Simulation summary

The recoil ejection of Br from the surface of reconstructed OH-terminated amorphous InGaZnO$_{4}$ surface after OH-to-Br exchange at 1.7 nm⁻² (1.16 nm² slab at 0 K, Br launched along the outward normal from 0.85 Å below the top atom, 1 bond to substrate Ga) was studied in r²SCAN (remark: a learned potential made the glass), where its Br–Ga internuclear separation for the bond holding it to the surface before the recoil is applied equals 2.30 angstrom, its atoms-in-molecules (AIM) charge on the kicked Br before the impulse equals -0.53 e and its pre-recoil average Bader net charge of the gallium atoms bonded to it equals 1.76 e.